ErNbO4 (space group C2/c) | r²SCAN, of the electrons alone, at long wavelengths | birefringence 0.115 | refractive index n 2.124
pyrophyllite dehydroxylate (Al2Si4O11) | r²SCAN, of the electrons alone, at long wavelengths | birefringence 0.027 | refractive index n 1.539